With r2SCAN meta-GGA, we obtain for orthorhombic In2Ti2O7 [Pnma] a magnetic moment per atom of 0.0 Bohr magnetons per atom.

With r2SCAN+D4, we obtain for monoclinic ordered Bi2Te2.5S0.5 [Cm] a G of 17 GPa and an elastic modulus of 41 GPa.